DFT results

ZnC4H2O4 (C2/c), P substitutional on C (P_C) (next to 1 H), P doping level: 12.5% by HSE06 (remark: doubtful) => calculated widest gap near the Fermi level 1.927 eV
BaMnWO6 (P312), (11-20) surface, 7.6 Å film by LDA+U => magnetic moment 0.33 μB per atom
(010)-oriented Co6FeGa5 surface (Cmmm), film thickness 6.0 Å by PBEsol => magnetic moment 0.54 μB per atom
ordered InP0.5Sb0.5 (P-3m1), neutral missing Sb atom (V_Sb) (site 1 of 2), 36-atom cell, chemical potentials of the pure elements by PBEsol => formation energy 0.10 eV
ordered WS1.5Te0.5 (P2/m), atomically thin sheet, 3 layers thick by rVV10 => cleavage energy 0.49 J/m²
CoRu4, (0001) thin film, parent-cubic {111} orientation, thickness of about 11 Å, with replacement of the outermost ruthenium by copper by r2SCAN (remark: doubtful) => work function 4.80 eV
Na3InCl6 (R-3), Se substituting for Cl, 1 in 18 by LDA (remark: doubtful: it includes the strain energy of another functional's geometry) => substitution energy 3.27 eV
Mo3Se3Te5Ti (P1), neutral missing Te atom (V_Te) (site 1 of 5), 24-atom cell, chemical potentials of the pure elements by rVV10 (remark: doubtful: it relaxed to a cell whose proportions differ from the given one's by over 8%) => formation energy 2.66 eV
As3Rh6SbSr (P-6m2), neutral missing Rh atom (V_Rh) (4-fold site), 33 atoms per supercell by r2SCAN+SOC => density of states within about 0.4 eV of the Fermi level 0.488 states/eV per atom
Ag4TeO5 (I4/m), (001) surface, 3.9 Å film by PBEsol => surface energy 0.60 J/m²
InLiNbRh (F-43m) by PBEsol => calculated band gap 0.54 eV
HfNbS8Sn2, neutral Hf on the Sn site (Hf_Sn) (site 1 of 2) in a sheet, 36-atom cell, chemical potentials of the pure elements by r2SCAN+D3(BJ)-ATM => formation energy -3.69 eV
Sr4CuPd3 (Pm) by PET-MAD-S 1.6 (machine-learned potential) => volume 33.0 Å³ per atom
Ca2Pd3PtSi4 (P-4m2) by PBEsol => density of states within about 0.4 eV of the Fermi level 0.461 states/eV per atom
CuGaHf4 (P4/mcc) by r2SCAN+SOC => density of states within about 0.4 eV of the Fermi level 1.038 states/eV per atom
Sc2NiAl (P4/mmm), (110) surface, 4.5 Å film by PBEsol => density of states within about 0.2 eV of the Fermi level 1.243 states/eV per atom